DFT results

We ran hybrid DFT (HSE06) on a (0 0 1)-oriented Ba2Rh surface (P42/mnm) (11.4 Å film) and found that its computed band gap is 0.0 eV. We ran DFT (r2SCAN) on Zr3PdNiCuAl3 (P-6) and found that its energy of formation is -0.7 eV/atom. When WMo4Ni (P-1) is calculated with HISS, the density of states within about 0.4 eV of the Fermi level is 0.576 states/eV per atom. When a (0 0 1)-oriented CaGa2Al surface (Pnma) (16.7 Å film) is calculated with DFT (r2SCAN), the surface energy is 0.9 J/m2. We ran DFT (LDA) on an atomically thin sheet of RhBr3 (C2/m) (3 layers) and found that its computed smallest direct gap is 1.183 eV. We ran DFT-PBEsol on the Hg_{Zn}[0] defect (site 2 of 5) in ordered Hg0.375Zn0.625S (Pm) (32-atom cell, from the pure elements) and found that its defect formation energy is 1.2 eV. We ran vdW-DF-cx on the (110) surface of MgPtAs (F-43m) (10.7 Å film) and found that its computed band gap is 0.0 eV. We ran HSE12s on a (0 1 0)-oriented Cu2InSe2S surface (Cc) (11.7 Å film) and found that its work function is 6.1 eV. When Ca2ZnTeO6 (R3) is calculated with hybrid DFT (HSE06), the computed widest gap near the Fermi level is 3.922 eV and the computed gap between filled and empty levels is 3.922 eV. When the Zn_{Al} defect (site 2 of 3) in ordered In0.5Al0.5N (Cm) (1 in 8) is calculated with hybrid DFT (HSE06), the computed widest gap near the Fermi level is 2.083 eV and the computed gap between filled and empty levels is 0.000 eV. Experimentally, In0.5Al0.5N (alloy, wurtzite, P63mc) has an optical gap of 2.56 eV (film, sputtered on sapphire, degenerate n-type 10^20-10^21 cm-3, Burstein-Moss shifted). When the Zn_{Cr} defect in Na3CrH6 (R-3) (1 in 7) is calculated with DFT (LDA) (remark: doubtful: it includes the strain energy of another functional's geometry), the substitution energy is 2.0 eV. When a neutral Sc vacancy (site 1 of 2) in YSc7N8 (Fm-3m) (32-atom cell) is calculated with optB88-vdW (remark: doubtful), the net spin moment of the cell is 0.164 μB and the largest spin moment on one atom is 0.022 μB. When KTlO2 (R-3m) is calculated with hybrid DFT (HSE06), the computed smallest direct gap is 2.222 eV. When the Pb_{Al} defect in Ca4Al6O13 (I-43m) (1 in 12) is calculated with DFT (r2SCAN), the net spin moment of the cell is 1 μB and the largest spin moment on one atom is 0.161 μB. When the Sn_{Mg} defect (4-fold site) in Mg9Si5 (P63/m) (1 in 18) is calculated with r²SCAN+rVV10, the substitution energy is 1.4 eV. When a (11-20)-oriented rosiaite-type MnSb2O6 surface (5.2 Å film) is calculated with HSE12s (remark: doubtful: the cell's symmetry or starting geometry may have kept it from a lower structure), the electron affinity is 5.6 eV. We ran HISS on Rb2AgRhCl6 (P-3m1) and found that its computed smallest direct gap is 3.733 eV and its hole mass (harmonic mean over directions) is 2.340 m_e. We ran HSE12 on a (1 0 0)-oriented V7Ru surface (I4/mmm) (6.3 Å film) and found that its density of states within about 0.2 eV of the Fermi level is 0.737 states/eV per atom. When a sheet of WMo4S4Se6 (Cm) (2 layers) is calculated with N12 (remark: doubtful), the ionization energy is 5.2 eV. When the Pd_{Au} defect in NiAu2 (I4/mmm) (1 in 18) is calculated with DFT (r2SCAN), the substitution energy is -0.3 eV. When a (0 1 0)-oriented RbNbS3 surface (Cmc21) (12.1 Å film) is calculated with DFT-PBEsol, the surface energy is 0.1 J/m2. When a (1 0 0)-oriented TbNiSb2 surface (P4/nmm) (6.4 Å film) is calculated with DFT-PBEsol, the surface energy is 1.1 J/m2. When a neutral Mg vacancy in Ca2MgNi2 (P4/mbm) (30-atom cell, from the pure elements) is calculated with hybrid DFT (HSE06) (remark: doubtful: it includes the strain energy of another functional's geometry), the defect formation energy is 1.1 eV. We ran vdW-DF-C09 on a neutral Ti-on-Mo antisite in Ti3MoSi4 (Cmc21) (32-atom cell, from the pure elements) (remark: doubtful: it includes the strain energy of another functional's geometry) and found that its defect formation energy is -1.2 eV. We ran optB86b-vdW on InSb3Se6 (P21/m) (remark: doubtful: it includes the strain energy of another functional's geometry) and found that its energy of formation is -0.3 eV/atom. When a (0 1 0)-oriented TaPt2 surface (Immm) (9.8 Å film) is calculated with vdW-DF-cx, the density of states within about 0.2 eV of the Fermi level is 0.782 states/eV per atom. We ran hybrid DFT (HSE06) on ordered LiMg0.5Cd1.5ScTe4 (C2) (remark: doubtful: it includes the strain energy of another functional's geometry) and found that its energy of mixing from LiCd2ScTe4 and LiMg2ScTe4 in the I-42m structure is 0.076 meV/atom. We ran hybrid DFT (HSE06) on La2IrPd3Ga4 (P-4m2) and found that its density of states within about 0.4 eV of the Fermi level is 0.522 states/eV per atom. We ran DFT (r2SCAN) on the O_{C} defect (site 3 of 8) in 24R-SiC (12.5% O) and found that its lattice constant a is 3.061 Å, its lattice constant c is 62.33 Å, its mean distance from the doped site to its 4 nearest neighbours is 2.138 Å and its change in volume per atom is 1.988 %. When a (1 0 1)-oriented Sc3Ru2Ga surface (P4/mmm) (12.2 Å film) is calculated with DFT-PBEsol, the work function is 3.8 eV. We ran HISS on a (1 0 0)-oriented In2W3O12 surface (Pbcn) (13.5 Å film) and found that its electron affinity is 3.6 eV. We ran DFT-PBEsol on Mg2SeTe (P4/mmm) and found that its bulk modulus is 56 GPa.